Calculated properties

Task: estimate the MACE-MPA-0 (machine-learned potential) result for neutral Se_i in orthorhombic W2Se3Te (Pmm2, #25) (24-atom cell, from the pure elements) (remark: doubtful: it includes the strain energy of another functional's geometry).
Answer: formation energy 3.1 eV

Task: estimate the DFT (LDA) result for neutral Li_i in orthorhombic indium gallium phosphide (In3Ga5P8) (Amm2, #38) (32-atom cell, from the pure elements) (remark: doubtful: it includes the strain energy of another functional's geometry).
Answer: formation energy 0.2 eV

Task: estimate the DFT (PBEsol) result for neutral V_Se in orthorhombic Sc3SeS2 (Immm, #71) (30-atom cell, from the pure elements).
Answer: formation energy 3.3 eV

Task: estimate the hybrid DFT (HSE06) result for neutral V_W (next to 2 Ta and 6 W) in tetragonal TaW8 intermetallic (I4/mmm, #139) (27-atom cell, Ta-rich) (remark: doubtful: it includes the strain energy of another functional's geometry).
Answer: formation energy 4.5 eV

Q: What does r2SCAN+SOC give for neutral Se_Ta in orthorhombic tantalum niobium tungsten selenide (TaNb2WSe8) (Pmm2, #25) (48-atom cell, from the pure elements) (remark: doubtful: it includes the strain energy of another functional's geometry)?
A: The formation energy is 3.8 eV.

Q: What does hybrid DFT (HSE06) give for neutral V_Cs in orthorhombic cesium tin fluoride (CsSnF3) (Pnma, #62) (40-atom cell, from the pure elements) (remark: doubtful: it includes the strain energy of another functional's geometry)?
A: The formation energy is 4.7 eV.

Q: What does DFT (r2SCAN) give for a neutral Cu vacancy (next to 10 Cu and 2 Mg) in MgCu5 (R32) (24-atom cell, Mg-rich)?
A: The formation energy is 1.1 eV.

Q: What does PET-OMat-S (machine-learned potential) give for neutral V_Ni in tetragonal Co4PtNi4 intermetallic (I4/mmm, #139) (27-atom cell, from the pure elements)?
A: The formation energy is 1.6 eV.

Q: What does PET-OMat-S (machine-learned potential) give for neutral Bi_i in trigonal RbKSn2Bi2 intermetallic (P3m1, #156) (24-atom cell, from the pure elements)?
A: The formation energy is 1.1 eV.

Q: What does SevenNet-l3i5 (machine-learned potential) give for neutral V_Cu in trigonal Ni7Cu2 intermetallic (P-31m, #162) (27-atom cell, Ni-rich)?
A: The formation energy is 1.3 eV.

Q: What does GAM give for neutral V_Ni (site 2 of 3) in hexagonal TiNi7 intermetallic (P-6m2, #187) (24-atom cell, Ni-rich) (remark: doubtful: it includes the strain energy of another functional's geometry)?
A: The formation energy is 2.1 eV.

Task: estimate the PBEsol+D3(BJ) result for neutral In_i in monoclinic In3AlPAs3 (Pm, #6) (32-atom cell, from the pure elements) (remark: doubtful: it includes the strain energy of another functional's geometry).
Answer: formation energy 2.8 eV

Q: What does DFT (LDA) give for a neutral Ga-on-In antisite in CdInGaSe2Te2 (C2) (35-atom cell, from the pure elements) (remark: doubtful: it includes the strain energy of another functional's geometry)?
A: The formation energy is 0.1 eV.

Task: estimate the DFT (PBEsol) result for a neutral Au-on-Mg antisite (site 1 of 2) in Mg2Au (Pnma) (24-atom cell, Au-rich).
Answer: formation energy -0.9 eV

Q: What does optB88-vdW give for neutral V_Sn (site 1 of 2) in trigonal tin tungsten molybdenum sulfide (Sn2WMoS8) (P3m1, #156) (36-atom cell, from the pure elements) (remark: doubtful: it includes the strain energy of another functional's geometry)?
A: The formation energy is 2.0 eV.

Task: estimate the hybrid DFT (HSE06) result for neutral V_Ti (8-fold site) in tetragonal titanium cobalt boride (Ti3Co5B2) (P4/mbm, #127) (40-atom cell, from the pure elements) (remark: doubtful: it includes the strain energy of another functional's geometry).
Answer: formation energy 3.8 eV

Task: estimate the DFT (PBEsol) result for neutral V_Ta (15-fold site) in hexagonal Ta4Cr3 intermetallic (P6/mmm, #191) (28-atom cell, Cr-rich).
Answer: formation energy 4.6 eV

Q: What does DFT (r2SCAN) give for a neutral Br vacancy in RuBr3 (P63/mcm) (24-atom cell, Ru-rich) (remark: doubtful: it includes the strain energy of another functional's geometry)?
A: The formation energy is 1.4 eV.

Q: What does DFT (LDA) give for neutral Te_Zn in tetragonal potassium lithium zinc telluride (KLiZnTe2) (I-4m2, #119) (25-atom cell, from the pure elements) (remark: doubtful: it includes the strain energy of another functional's geometry)?
A: The formation energy is 1.6 eV.

Q: What does mBEEF give for neutral In_Ga (site 2 of 2) in orthorhombic indium gallium aluminum arsenide (In2Ga3AlAs6) (Pmm2, #25) (48-atom cell, from the pure elements) (remark: doubtful: it includes the strain energy of another functional's geometry)?
A: The formation energy is 0.3 eV.

Task: estimate the r2SCAN+D3(BJ) result for a neutral S vacancy (site 7 of 7) in Ta2Mo2S7Te (P3m1) (36-atom cell, from the pure elements).
Answer: formation energy 3.2 eV

Task: estimate the PET-OMat-S (machine-learned potential) result for neutral V_Zr (next to 3 C and 3 N) in hexagonal Zr3NbC2N2 (P-6m2, #187) (32-atom cell, from the pure elements).
Answer: formation energy 5.7 eV

Q: What does hybrid DFT (HSE06) give for neutral Cu_Li in tetragonal lithium strontium copper oxide (LiSr2CuO4) (P4/mmm, #123) (32-atom cell, from the pure elements) (remark: doubtful: it includes the strain energy of another functional's geometry)?
A: The formation energy is 2.0 eV.

Q: What does hybrid DFT (HSE06) give for neutral V_Ga (12-fold site) in tetragonal ZrFeGa5 intermetallic (P4/mmm, #123) (28-atom cell, from the pure elements) (remark: doubtful: it includes the strain energy of another functional's geometry)?
A: The formation energy is 1.1 eV.